1. BiNaSe2 (R-3m, no. 166), temperature: 300, doping: 20: DFT (r2SCAN) complexity factor Nv*K* at an electron doping level of 10²⁰ cm⁻³ and T = 300 K 1.3, best-to-worst-axis S²σ ratio at 300 K, at the electron concentration that maximises the best-axis S²σ 12.3, complexity factor (p-type, 10²⁰ carriers/cm³, 300 K) 12.7, peak σS² along the most favourable axis relative to σS² along the least favourable axis at equal p-type doping (300 K) 2.1
2. cubic NiP2 (Pa-3), temperature: 300, doping: 20: DFT (r2SCAN) complexity factor Nv*K* at an electron doping level of 10²⁰ cm⁻³ and T = 300 K 3.0, complexity factor (p-type, 10²⁰ carriers/cm³, 300 K) 12.1, peak σS² along the most favourable axis relative to σS² along the least favourable axis at equal p-type doping (300 K) 1.0